* orthorhombic Sn$_3$GeO$_8$ (C222), In$_\text{Sn}$ (site 2 of 2), sublattice concentration 1/9: AM05 total magnetization of the cell 0.998 μ_B, maximum site-projected spin moment 0.100 μ_B
* demicheleite-(Cl) (BiSCl) (Pnma), Mg substituting for Bi, 25% Mg: r2SCAN+D3(BJ)+SOC total magnetization of the cell 0.999 μ_B, maximum site-projected spin moment 0.402 μ_B, largest single-atom μ$_{orb}$ (magnitude) 0.014 μ_B
* rhombohedral Sc$_2$VAlO$_6$ (R3), Sn$_\text{V}$, sublattice concentration 1/4: r²SCAN total magnetization of the cell 7 μ_B, maximum site-projected spin moment 1.799 μ_B
* orthorhombic ZnSiN2 (Pna21), Ru substituting for Zn, 12.5% Ru: r²SCAN total magnetization of the cell 2 μ_B, maximum site-projected spin moment 1.239 μ_B
* α-trizinc divanadate, Co$_\text{Zn}$ (site 1 of 2), sublattice concentration 1/6: r²SCAN total magnetization of the cell 3 μ_B, maximum site-projected spin moment 2.598 μ_B
* BaSiSe3 (C2/m), As substituting for Se (3-fold site), 8.33% As: PBEsol+SOC total magnetization of the cell 0.996 μ_B, maximum site-projected spin moment 0.277 μ_B, largest single-atom μ$_{orb}$ (magnitude) 0.010 μ_B
* triclinic Sn$_2$Si$_5$CGe$_6$ (P1), Cu$_\text{i}^{0}$, 28-atom supercell: LDA (remark: doubtful: the moment doesn't fit the electron count, so bands are partly filled on this k-mesh) total magnetization of the cell 0.523 μ_B, maximum site-projected spin moment 0.066 μ_B
* monoclinic Cs$_4$AuHCl$_2$ (P2/m), O$_\text{Cl}$ (site 1 of 2), sublattice concentration 1/8: r²SCAN total magnetization of the cell 1 μ_B, maximum site-projected spin moment 0.942 μ_B
* orthorhombic CsH$_2$I (Pmmn), S$_\text{I}$, sublattice concentration 1/8: WC total magnetization of the cell 1 μ_B, maximum site-projected spin moment 0.852 μ_B
* tetragonal Cs$_3$MnCl$_5$ (I4/mcm), Cl$_\text{i}^{0}$, 36-atom supercell: r2SCAN+rVV10 total magnetization of the cell 19 μ_B, maximum site-projected spin moment 4.375 μ_B
* orthorhombic calcium selenate (CaSeO$_4$) (Cmce), F$_\text{O}$ (site 1 of 3), sublattice concentration 1/16: r²SCAN total magnetization of the cell 1 μ_B, maximum site-projected spin moment 0.195 μ_B
* hexagonal perovskite Ba$_5$Ta$_4$O$_{15}$, Sn$_\text{Ta}$ (3-fold site), sublattice concentration 1/4: r2SCAN-L total magnetization of the cell 1 μ_B, maximum site-projected spin moment 0.284 μ_B
* hexagonal La$_3$NiInS$_7$ (P6$_3$), Cl$_\text{S}$ (site 1 of 3), sublattice concentration 1/14: GAM (remark: not the ground state) total magnetization of the cell 3 μ_B, maximum site-projected spin moment 1.068 μ_B
* LuSi2NbO8 (I-4), Al substituting for Si (site 2 of 2), 1 in 8: GGA-PBEsol (remark: doubtful: the moment doesn't fit the electron count, so bands are partly filled on this k-mesh) total magnetization of the cell 0.834 μ_B, maximum site-projected spin moment 0.059 μ_B
* rhombohedral cadmium metastannate (CdSnO$_3$) (R3c), F$_\text{i}^{0}$, 40-atom supercell: PBEsol+D3(BJ) total magnetization of the cell 1 μ_B, maximum site-projected spin moment 0.432 μ_B
* chalcopyrite-type CuPN$_2$, vanadium-on-copper substitution, sublattice concentration 1/8: optPBE-vdW total magnetization of the cell 3.998 μ_B, maximum site-projected spin moment 2.773 μ_B